Task: estimate the DFT (PBEsol) result for ZnLi7 (Fm-3m).
Answer: D(E) averaged from about 0.2 eV below to about 0.2 eV above E_F 0.465 states/eV per atom

Q: What does HSEsol give for Pt₃Si (C2/m) (ε_biax = +1.5% in the (001) plane, all other strains zero)?
A: The D(E) averaged from about 0.2 eV below to about 0.2 eV above E_F is 0.146 states/eV per atom.